Calculated properties

SnPtSSe3 [Pm] was studied in r2SCAN+D3(BJ), where its volume equals 22.8 Å³ per atom.